Q: What does PET-OMAD-S (machine-learned potential) give for GeSi3C3Sn (space group P3m1)?
A: The formation energy is 0.28 eV/atom.

Task: estimate the DFT (PBE) result for a neutral missing Sr atom in Sr-Al compound SrAl4 (space group I4/mmm) (supercell of 25 atoms, under strontium-rich conditions).
Answer: E_form 2.61 eV

Task: estimate the HSE06@PBE result for the (11-20) surface plane of strontium tin selenide (SrSnSe2) (space group R-3m) (8.8 Å slab).
Answer: theoretical band gap 2.12 eV

Q: What does DFT (PBEsol) give for the (1 0 0) surface plane of Cu2Sb-type MnAlGe (space group P4/nmm) (3.8 Å slab)?
A: The surface energy per unit area is 1.65 J/m2.

Task: estimate the AM05 result for the (0 1 0) surface plane of tantalum niobium oxide (TaNbO5) (space group Cm) (7.7 Å slab) (remark: doubtful: it includes the strain energy of another functional's geometry).
Answer: surface energy per unit area 0.66 J/m2

Q: What does PW91+SOC give for Si2GeC (space group P-4m2)?
A: The DOS within ~0.4 eV of EF is 0.185 states/eV per atom.

Task: estimate the DFT-LDA result for a neutral Si-on-Ta antisite in TiTaSi4 (space group F222) (48-atom cell).
Answer: DOS within ~0.4 eV of EF 0.349 states/eV per atom

Q: What does PW91 give for the (0 0 1) surface plane of Ir-Pt compound IrPt4 (space group I4/m) (7.9 Å slab)?
A: The workfunction is 5.71 eV.

Q: What does r2SCAN meta-GGA give for a Pt atom occupying a Pd lattice site in thorium palladium silicide (ThPd2Si2) (space group I4/mmm) (1 out of 10)?
A: The DOS within ~0.4 eV of EF is 0.446 states/eV per atom.

Task: estimate the DFT (PBE) result for B2 CoFe (space group Pm-3m).
Answer: DOS within ~0.2 eV of EF 0.748 states/eV per atom, mean Fermi speed 3.745 10⁵ m/s, spin polarization near the Fermi level -58.19 % and largest local magnetic moment (spin contribution) 2.742 Bohr magnetons
Measurements on it find an ordered moment of 2.9 μB (for Fe).

Task: estimate the r2SCAN meta-GGA result for the (10-10) surface plane of hafnium nitride (HfN) (space group P63/mmc) (10.8 Å slab).
Answer: surface energy per unit area 2.22 J/m2

Q: What does DFT (PBEsol) give for the (0 0 1) surface plane of lithium rhodium hydride (Li4RhH4) (space group I4/m) (4.1 Å slab)?
A: The surface energy per unit area is 0.70 J/m2.

Task: estimate the PBE+D3(BJ) result for hafnium zirconium vanadium telluride (HfZrV2Te8) (space group P2/m).
Answer: density 7.421 g/cm^3, mean nearest-neighbour (NN) spacing 2.782 Å, cell length a 6.524 Å, lattice parameter b 3.741 Å, unit-cell edge length c 12.76 Å and β (conventional cell) 90.23 °

Task: estimate the DFT (PBEsol) result for the (0 1 0) surface plane of silver copper sulfide (AgCuS) (space group Cmcm) (6.7 Å slab).
Answer: IP 4.95 eV

Task: estimate the HSE06@PBE result for a slab cut parallel to the (11-20) plane of gallium aluminum antimonide (GaAl2Sb3) (approx. thickness: 9 Å, orientation: {110} (parent cubic basis), substitution: P for outermost Sb).
Answer: theoretical band gap 1.21 eV

Task: estimate the DFT (PBE) result for the (1 1 0) surface plane of CsCl-type RuSi (space group Pm-3m) (4.2 Å slab).
Answer: surface energy per unit area 1.78 J/m2

Task: estimate the r²SCAN+rVV10 result for the Mg-Au compound Mg5Au (space group R32).
Answer: DOS within ~0.4 eV of EF 0.315 states/eV per atom

Task: estimate the PBE+D3(BJ) result for an ultrathin sheet of tantalum tin sulfide (TaSnS4) (space group P2/m) (1L nanosheet).
Answer: DOS within ~0.2 eV of EF 0.415 states/eV per atom

Task: estimate the DFT (PBE) result for the (1 1 0) surface plane of Ga2SbBi (space group I-42d) (4.5 Å slab).
Answer: conduction band minimum below the vacuum level 3.83 eV

Q: What does DFT (PBE) give for the (0 0 1) surface plane of face-centered cubic Ag (6.1 Å slab)?
A: The workfunction is 4.35 eV.
Measurements on the (001) surface of Ag (Fm-3m) find a work function of 4.64 eV (fcc, single crystal, (001) face).

Q: What does DFT (PBE) give for the (0 1 0) surface plane of V-Pt-Ni compound VPtNi (space group Imm2) (9.1 Å slab)?
A: The surface energy per unit area is 2.75 J/m2.

Q: What does DFT (PBEsol) give for YNaOS (space group P3m1)?
A: The mean atomic volume is 24.9 Å^3/atom.

Q: What does PW91 give for the (11-20) surface plane of delafossite CuRhO2 (space group R-3m) (7.7 Å slab)?
A: The workfunction is 4.44 eV.

Q: What does PW91 give for the (0 1 0) surface plane of gallium aluminum arsenide (Ga2AlAs3) (space group Imm2) (6.1 Å slab)?
A: The conduction band minimum below the vacuum level is 4.78 eV.